Simulation summary

formula & symmetry & case & method & result \\
\hline
orthorhombic Ga$_{3}$BP$_{3}$Sb & Amm2 & - & HSE06 & calculated energy gap 1.54 eV \\
Cs2K2Mg4SbAs3 & I4mm & - & r2SCAN & average electron effective mass 0.19 m0 \\
hexagonal Te$_{2}$Se & P6$_{3}$mc & uniaxially strained by +3% along [1$\bar{1}$00] & DSH & calculated lowest direct bandgap 0.801 eV \\
orthorhombic PbHgCu$_{2}$Se$_{2}$Te$_{2}$ & Fmm2 & - & PET-OMAD-S (machine-learned potential) & modulus of rigidity (Hill average) 13.80 GPa; VRH-averaged elastic modulus E 37.91 GPa; isotropic Poisson ratio (VRH) 0.373; longitudinal sound velocity v$_{l}$ (polycrystalline) 3.095 km/s; polycrystalline shear wave velocity 1.391 km/s; Debye temperature (elastic) 154.6 K \\